Crystal, Symmetry, System, Theory, Remark, Result
AgV3O8, P21/m, "(001) surface, ending in O over V, from the bulk band edges", r2SCAN, -, E_vac − E_VBM 7.75 eV
Sr₄Zn₃Al(010) slab, Pmm2, "top layer Sr₂ZnAl, then Sr₂Zn₂", r2SCAN, -, workfunction 3.08 eV
Mg₂Co₃O₈(010) slab, P1̄, "top layer O, then O and Mg, from the bulk band edges", r²SCAN+U, -, E_vac − E_VBM 7.11 eV
YSc₃(BO₃)₄(010) slab, P1̄, "top layer 2 O, then YScB₂O₂, from the bulk band edges", r2SCAN, -, E_vac − E_VBM 7.17 eV
pretulite (scandium(III) phosphate), -, "scandium-site zirconium (Zr_Sc), growth conditions giving the lowest defect formation energy", r²SCAN with HSE06 band edges, -, formation energy at the VBM for charge state +1 -3.96 eV; formation energy at the VBM for charge state 0 1.60 eV
zinc-blende boron nitride, -, "migration of the chromium interstitial, charge state +2, unpaired electrons: 2", RPA+ on HSE06's orbitals, this method missed its lab check, migration energy Em for 3D transport 2.27 eV
Sc₂(SeO₃)₂(SeO₄), P2₁/c, "oxygen-site chlorine (Cl_O), position 4e, fractional coordinates 0.23, 0.53, 0.48, with the crystal's decomposition phases as atomic reservoirs", r²SCAN with HSE06 band edges, -, formation energy at the VBM for charge state +1 -0.09 eV; formation energy at the VBM for charge state 0 2.44 eV; formation energy at the VBM for charge state -1 5.87 eV
RuPS, P2₁/c, sulfur vacancy defect (v_S), r²SCAN with HSE06 band edges, -, luminescence band width at 300 K for capture of a hole by the defect with charge 0 0.21 eV
CaF2-type nickel disilicide, -, "neutral nickel vacancy defect (v_Ni), under nickel-rich conditions", r2SCAN, -, formation enthalpy 2.59 eV
YZnAl, P6₃/mmc, "neutral aluminum vacancy defect (v_Al), under aluminum-rich conditions", r2SCAN, -, formation energy before relaxation 2.07 eV
AuIn₄S₃(001) slab, Pmmn, "top layer 2 S, then 2 In", r²SCAN+rVV10, -, workfunction 4.53 eV
Han blue (BaCuSi₄O₁₀), -, "(001) surface, top layer half a layer of Ba, then CuO₄", r2SCAN, -, outward relaxation of surface Ba atoms relative to the slab center -0.57 Å
Mn₂VAl, Fm3̄m, "neutral manganese vacancy defect (Va_Mn), under manganese-rich conditions", r2SCAN, -, formation energy before relaxation 2.07 eV; change in total magnetic moment -4.2 μB
Nb₃SiC(130) slab, Cmcm, "top layer Si, then Nb", r2SCAN, -, outward relaxation of surface Si atoms relative to the slab center 0.06 Å
InCrF₆(011̄2) slab, R3̄, "top layer F, then 2 F, from the bulk band edges", HSE06, -, electron affinity (EA) 5.06 eV
B2 RhAl, Pm-3m, dilute Cu solute, r2SCAN, it replaces Al, dissolution energy at saturation -0.42 eV; change in volume on solute incorporation -1.6 Å³ per solute atom